crystal  symmetry  theory  lowest optical phonon at the zone centre (negative if imaginary) [cm⁻¹]
barium gallate  P6₃22  SevenNet-0 (machine-learned potential)  -97.80